Calculated properties

Task: estimate the DFT-HSE06 result for Sr2LaCoO5 (Pmma, orthorhombic).
Answer: formation energy -2.61 eV per atom